At the DFT (r2SCAN) level, the (001) surface of V4Pd5 (space group I4/mmm) (5.5 Å film) shows a workfunction of 4.41 eV.

According to HISS, the (100) face of Sc5As4S (space group I4/m) (8.5 Å film) has a workfunction of 3.66 eV.

According to DFT (PBEsol), the (11-20) face of Nb4SnC2P (space group P-6m2) (4.9 Å film) has a workfunction of 3.87 eV.

According to WC, a thin film exposing the (10-10) face of K2AlF6 (about 10 Å thick (on the ordered crystal's own axes), with Rb for the outermost K) (remark: doubtful) has a workfunction of 6.87 eV.

At the r²SCAN+D3(BJ) level, a sheet of SbTeBr (space group P3m1) (5 layers) (remark: doubtful) shows a workfunction of 6.47 eV.

According to DFT (r2SCAN), the (11-20) face of RuNiCu2 (space group R3m) (7.7 Å film) (remark: doubtful: the cells may be in different spin or electronic states, so their differences needn't come from the stated change) has a workfunction of 4.42 eV.

According to MGGAC, the (001) face of Ba2SnBi2 (space group Immm) (10.2 Å film) has a workfunction of 1.09 eV.

At the hybrid DFT (HSE06) level, the (110) face of ScZr4Ru5 (space group P4/mmm) (6.8 Å film) shows a workfunction of 4.30 eV.